{"compound": "product complex for the gas-phase ligand-exchange reaction WF₆ + GeH₄ → WHF₅ + GeH₃F", "system": "singlet state", "method": "ωB97X-D3(BJ)", "r_Ge–F (bond formed during the reaction) [Å]": 1.82, "Ge-F Mayer bond order (bond formed by the reaction)": 0.67}
{"compound": "dangling bond on a germanium atom with two Ge and one O nearest neighbors, in the vicinity of the GeO₂/Ge(001) interface", "system": "0.9 Å into the Ge from interface 1, total charge 0, reaction: Ge• + HF → Ge-F + H", "method": "HISS", "remark": "one path at one site in one model; a route with other bond changes is lower; the path isn't fully converged; more than one step, with one saddle converged; not checked against measurements", "forward energy barrier [eV]": 1.79}
{"compound": "amorphous Ga-Zn oxide (Ga:Zn = 5:1)", "system": "O atom (bonded to 3 Ga; 2.79 Å from the defect) at an O vacancy (charge 0; the missing O was bonded to 2 Ga and 1 Zn; nearest metals Ga at 1.6 Å, Ga at 1.6 Å, Zn at 2.3 Å, Ga at 2.9 Å and Ga at 3.2 Å)", "method": "r2SCAN", "remark": "such values missed their lab check; a learned potential made the glass", "¹⁷O QCC (C_Q) [MHz]": 5.52, "η (EFG)": 0.29}
{"compound": "aqueous cleavage of the Si-O bond of Si-OH at a corner of the cube Si8O12, whose other corners bear H (a cluster model of SiO2) by H3PO4", "system": "1 M etchant, 3 more waters treated explicitly, associative channel", "method": "ωB97M-V/SMD//B3LYP-D4", "remark": "this method missed its lab check; a structure keeps a stray imaginary mode; the vibrations don't confirm a saddle", "activation free energy at 25 °C (largest rise from the reactants or any earlier minimum) [kJ mol⁻¹]": 79.7, "log10(k_Eyring/s⁻¹) per bond at 25 °C with 1 mol/L etchant": -1.2, "log_10 of the per-bond second-order Eyring rate constant (M⁻¹ s⁻¹) at 25 °C in the dilute limit": -1.2}
{"compound": "oxygen vacancy (V_O) close to the interface between amorphous La₂O₃ and amorphous SiO₂", "system": "3.1 Å deep in a-La₂O₃, measured from interface 1", "method": "HISS", "remark": "one site in one model; shallow levels aren't counted; a lower structure may be missing", "most stable defect charge state with the Fermi energy at the amorphous La₂O₃ valence-band edge [e]": 2, "charge state of lowest formation energy at the conduction band minimum of amorphous La₂O₃ [e]": -1}
{"compound": "a-In–Ga–Zn–O with cation ratio In:Ga:Zn = 1:2:1", "system": "In atom (with a share of the trapped electrons; neighbours O at 2.07, 2.14 and 2.18 Å; nearest metal In at 2.84 Å; 3.03 Å from the defect) at interstitial H (charge -1; as a hydroxyl; nearest metals Ga at 2.3 Å, Ga at 2.3 Å, Zn at 2.8 Å, Zn at 3.0 Å and In at 3.0 Å)", "method": "r2SCAN", "remark": "not checked against measurements; a learned potential made the glass; metals trap two of the electrons, and in HSE06 such forms are almost never as stable as charge +1; includes a lasting rearrangement of the glass; without the cell's charged background, about 0.2 eV higher per unit of positive charge; with the core hole its sign may differ", "initial-state In 1s core-level binding energy shift relative to the In average in the defect-free film [eV]": -0.07, "initial-state In 1s core-level shift (CLS) from the same atom's binding energy in the pristine structure [eV]": 0.23}
{"compound": "HCHO* dissociation to HCO* and H* on the PhEt-covered Mo(110) surface (1.7 PhEt/nm²)", "system": "1.75 nm² cell, PhEt: ethylbenzene", "method": "optB88-vdW//rev-vdW-DF2", "remark": "the same calculation in rev-vdW-DF2 missed its lab check on clean surfaces' barriers; the search may have missed a lower arrangement of the layer; any barrier to entering the layer is left out", "E_a,app (from the gas-phase reactant) [eV]": -1.91}
{"compound": "non-crystalline In-Zn oxide of metal composition In:Zn = 2:1", "system": "O atom (bonded to 2 In and 2 Zn; 3.71 Å from the defect) at interstitial H (charge -1; as a hydroxyl; nearest metals Zn at 2.5 Å, In at 2.5 Å, Zn at 2.5 Å, In at 2.9 Å and Zn at 3.1 Å)", "method": "HSE06 on r2SCAN geometries", "remark": "such values missed their lab check; a learned potential made the glass; it may ionize in a larger cell; metals trap two of the electrons, and in HSE06 such forms are almost never as stable as charge +1", "¹⁷O QCC (C_Q) [MHz]": 2.41}
{"compound": "Ga₂O₃ (amorphous)", "system": "reaction Ga-O + NH3 → Ga-NH2 + H-O of one molecule with one Ga-O bond, single typical site: bond length 2.01 Å, Ga under attack with 6 O neighbors, departing O with 3 Ga neighbors and angles to the bond of 112° and 136°", "method": "transition-state theory on r2SCAN+rVV10", "remark": "not checked against measurements; a learned potential made the glass; other bonds change too; the search is unsure in glasses with a metal; rough, as the saddle's unstable mode wasn't resolved; includes a lasting rearrangement of the glass; a higher saddle may lie on the way; no tunnelling or back reaction", "decadic logarithm of the rate in s⁻¹, normalised per bond, with the dissolved molecules in equilibrium with 1 bar of gas at 400 °C": -11.8, "decadic logarithm of the rate in s⁻¹, normalised per bond, with the dissolved molecules in equilibrium with 1 bar of gas at 900 °C": -5.0}
{"compound": "CuAu-I ordered InGaAs₂", "space_group": "No. 115", "system": "Si-for-Ga substitution neighboring an In vacancy (Si_{Ga}–V_{In}), In and Ga in alternate (001) planes (the real alloy is mostly random), charge 0, C1 symmetry, local vibrational mode: the 3rd highest of 3", "method": "r2SCAN", "kinetic energy distribution (KED) fraction for the Si atom in the defect": 0.82, "fractional contribution to the mode's kinetic energy from the larger contributor of 2 arsenic atoms 2.42 Å from the defect's silicon": 0.07, "modal KE fraction (As neighbour, 2.43 Å from defect Si)": 0.05, "KE(As)/KE(mode) for As at 2.42 Å from defect Si (lower ratio of 2 such atoms)": 0.03, "inclination to the c axis of the motion of the silicon atom in the defect [deg]": 79}
{"compound": "heavily doped AlAs (F-43m) with 3.12% substitution of As by Ge ([Ge] = 6.8×10²⁰ cm⁻³)", "system": "neutral dopants in a periodic supercell, undoped r2SCAN lattice parameters, without SOC", "method": "TASK on r2SCAN geometries", "remark": "not checked against measurements", "spectral weight of the unfolded band at the Fermi surface [%]": 62, "Ge-projected weight of the band at E_F [%]": 20, "projected weight of the undoped band on the atom to be replaced, at the Fermi surface [%]": 2.6}
{"compound": "Sc–N bond cleavage in Sc(OH)F(H₂O)-NHSc(OH)₂(H₂O) (a cluster model of ScN) by OH⁻ in aqueous solution", "system": "with 3 extra water molecules treated explicitly, 1 mol L⁻¹ etchant, via hydrolysis", "method": "ωB97M-V/C-PCM//B3LYP-D4", "remark": "this method missed its lab check; the change with temperature is unreliable; the metal has fewer neighbors than in many solids, so may react far more easily than its film; the metal may hold too few waters; ωB97M-V's barriers on metals are below measured ones; forms with a further bridge, which can be much lower, were left out", "log10(k_Eyring/s⁻¹) per bond at 80 °C with 1 mol/L etchant": 6.2}